Calculated properties

Calculations on the reaction In(DME)* + 3 F* → In vacancy + InF3(DME)(g) (DME = 1,2-dimethoxyethane) at a top In atom (originally bonded to 6 F) on InF3(01-12) (1.17 nm² cell) with ωB97M-V//r²SCAN+rVV10 (remark: not checked against measurements) yield a desorption energy of the etch product of 4.53 eV. Calculations on the reaction MnH2* → Mn vacancy + MnH2(g) at a top Mn atom (originally bonded to 5 Cl) on MnCl2(10-14) (1.58 nm² cell) with ωB97M-V//r²SCAN+rVV10 (remark: not checked against measurements; a state may be metastable) yield a desorption energy of the etch product of 2.50 eV. With HSE06-D3(BJ)//r²SCAN+rVV10, we obtain for the reaction Zr(NH2)3* + F* → ZrF(NH2)3(g) at the added Zr atom (originally bonded to 6 F) on β-ZrF4(100) decorated with a single ZrF4 unit (surface area of 1.54 nm² per cell) (remark: not checked against measurements; a state may be metastable) a desorption energy of the etch product of 3.20 eV. With HSE06-D3(BJ)//r²SCAN+rVV10, we obtain for the reaction ZrH* + 3 F* → Zr vacancy + ZrHF3(g) at a top Zr atom (originally bonded to 6 F; already out on the surface, 6.4 Å from its lattice site) on F-terminated m-ZrO2(-111) (18.0 F nm⁻²) (1.33 nm² supercell with the surface rebuilt) (remark: not checked against measurements; includes a rearrangement of the surface; the surface has many rebuilt forms, and lower ones may exist; the surface is metastable, as it has a lower form) a desorption energy of the etch product of 2.47 eV. Calculations on the reaction Hf(CH3)4* → Hf vacancy + Hf(CH3)4(g) at a top Hf atom (originally bonded to 6 F) on HfF4(-111) (1.78 nm² cell) with RPBE//r²SCAN+rVV10 (remark: not checked against measurements) yield a desorption energy of the etch product of -0.29 eV. Calculations on the reaction Sn(DME)* + 4 F* → Sn vacancy + SnF4(DME)(g) (DME = 1,2-dimethoxyethane) at a top Sn atom (originally bonded to 6 F) on SnF4(001) (1.65 nm² cell) with rev-vdW-DF2//r²SCAN+rVV10 (remark: not checked against measurements) yield a desorption energy of the etch product of 3.23 eV. Calculations on the reaction Cu(OH)* → Cu vacancy + Cu(OH)(g) at a top Cu atom (originally bonded to 3 Cl) on (110) CuCl (surface area of 1.60 nm² per cell) with HSE06-D3(BJ)//r²SCAN+rVV10 (remark: not checked against measurements; the whole slab distorted, so it may not be the real surface) yield a desorption energy of the etch product of 3.10 eV. With r²SCAN+rVV10, we obtain for the reaction Mg(tfac)2* → Mg vacancy + Mg(tfac)2(g) (tfac = trifluoroacetylacetonate) at a top Mg atom (originally bonded to 5 Cl) on MgCl2(10-14) (1.56 nm² cell) (remark: not checked against measurements) a desorption energy of the etch product of 2.44 eV. Calculations on the reaction Ga(OCH3)3* → Ga vacancy + Ga(OCH3)3(g) at a top Ga atom (originally bonded to 6 F) on GaF3(01-12) at its sixfold site (2.01 nm² cell) with rev-vdW-DF2//r²SCAN+rVV10 (remark: not checked against measurements; a state may be metastable) yield a desorption energy of the etch product of 4.34 eV. Calculations on the reaction Ni(C2H5)2* → Ni(C2H5)2(g) at the added Ni atom (originally bonded to 4 Cl) on NiCl2(10-14) with one added NiCl2 unit (1.44 nm² cell) with RPBE//r²SCAN+rVV10 (remark: not checked against measurements) yield a desorption energy of the etch product of 0.60 eV. With ωB97M-V//r²SCAN+rVV10, we obtain for the reaction Y(acac)3* → Y(acac)3(g) at the added Y atom (originally bonded to 6 F) on YF3(010) with one added YF3 unit (1.66 nm² cell) (remark: not checked against measurements) a desorption energy of the etch product of 2.47 eV. Calculations on the reaction Al(CF3COO)2* + F* → Al vacancy + AlF(CF3COO)2(g) at a top Al atom (originally bonded to 5 F) on 5-fold site of α-AlF3(01-12) (surface area of 1.92 nm² per cell) with RPBE//r²SCAN+rVV10 (remark: not checked against measurements; a state may be metastable) yield a desorption energy of the etch product of 2.45 eV. Calculations on the reaction Sn(HCOO)3* + F* → Sn vacancy + SnF(HCOO)3(g) at a top Sn atom (originally bonded to 5 O and 1 F) on fluorinated (110)-oriented rutile SnO2 with a surface fluorine concentration of 9.3 atoms nm⁻² (surface area of 1.29 nm² per cell) with r²SCAN+rVV10 (remark: not checked against measurements; a state may be metastable; sensitive to the slab's thickness) yield a desorption energy of the etch product of 4.29 eV. Calculations on the reaction La(N2H4)* + 3 Cl* → La vacancy + LaCl3(N2H4)(g) at a top La atom (originally bonded to 8 Cl) on (10-10) LaCl3 (surface area of 1.96 nm² per cell) with ωB97M-V//r²SCAN+rVV10 (remark: not checked against measurements) yield a desorption energy of the etch product of 5.39 eV. With rev-vdW-DF2//r²SCAN+rVV10, we obtain for the reaction Zn(CH3COO)2* → Zn vacancy + Zn(CH3COO)2(g) at a top Zn atom (originally bonded to 5 F) on (110) ZnF2 (surface area of 1.65 nm² per cell) (remark: not checked against measurements; a state may be metastable) a desorption energy of the etch product of 3.49 eV. Calculations on the reaction Pd(C2H5)* + Cl* → Pd vacancy + PdCl(C2H5)(g) at a top Pd atom (originally bonded to 4 Cl) on alpha-PdCl2(110) (surface area of 1.55 nm² per cell) with HSE06-D3(BJ)//r²SCAN+rVV10 (remark: not checked against measurements) yield a desorption energy of the etch product of 3.79 eV. With rev-vdW-DF2//r²SCAN+rVV10, we obtain for the reaction Sc(OH)2* + F* → Sc vacancy + ScF(OH)2(g) at a top Sc atom (originally bonded to 5 F) on five-coordinate site of ScF3(100) (surface area of 1.62 nm² per cell) (remark: not checked against measurements; includes a rearrangement of the surface; the vacancy's form may be peculiar to r2SCAN+rVV10) a desorption energy of the etch product of 5.28 eV. With r²SCAN+rVV10, we obtain for the reaction Cd(CO)* + 2 F* → Cd vacancy + CdF2(CO)(g) at a top Cd atom (originally bonded to 7 F) on (111) CdF2 (surface area of 1.50 nm² per cell) (remark: not checked against measurements) a desorption energy of the etch product of 4.94 eV. Calculations on the reaction Al(OH)3* → Al vacancy + Al(OH)3(g) at a top Al atom (originally bonded to 3 F and 3 O) on fluorinated α-Al2O3(0001) with 10.2 F/nm² (1.37 nm² supercell with the surface rebuilt) with ωB97M-V//r²SCAN+rVV10 (remark: not checked against measurements; a state may be metastable; the surface has many rebuilt forms, and lower ones may exist) yield a desorption energy of the etch product of 6.27 eV. With RPBE//r²SCAN+rVV10, we obtain for the reaction HfI3* + F* → Hf vacancy + HfFI3(g) at a top Hf atom (originally bonded to 6 F) on a-HfOF2 (surface area of 1.39 nm² per cell) (remark: not checked against measurements; a state may be metastable; one site of one small amorphous model) a desorption energy of the etch product of -0.04 eV. Calculations on the reaction Co(PEt3)2* + 2 Cl* → CoCl2(PEt3)2(g) at the added Co atom (originally bonded to 4 Cl) on CoCl2(10-14) with a single CoCl2 unit added (surface area of 1.49 nm² per cell) with r²SCAN+rVV10 (remark: not checked against measurements; another spin state is close in energy) yield a desorption energy of the etch product of 1.92 eV. With r²SCAN+rVV10, we obtain for the reaction TiH2* + 2 F* → Ti vacancy + TiH2F2(g) at a top Ti atom (originally bonded to 4 O and 2 F) on anatase TiO2(101) after fluorination to 10.3 F nm⁻² (surface area of 1.16 nm² per cell) (remark: not checked against measurements; a state may be metastable) a desorption energy of the etch product of 4.32 eV. With rev-vdW-DF2//r²SCAN+rVV10, we obtain for the reaction Fe(acac)2* + F* → Fe vacancy + FeF(acac)2(g) at a top Fe atom (originally bonded to 5 F) on five-coordinate site of FeF3(01-12) (surface area of 1.33 nm² per cell) (remark: not checked against measurements; a state may be metastable; crowded by its periodic images) a desorption energy of the etch product of 3.25 eV. With r²SCAN+rVV10, we obtain for the reaction Mg(SCH3)* + F* → Mg vacancy + MgF(SCH3)(g) at a top Mg atom (originally bonded to 5 F) on (110) MgF2 (surface area of 1.58 nm² per cell) (remark: not checked against measurements) a desorption energy of the etch product of 5.60 eV.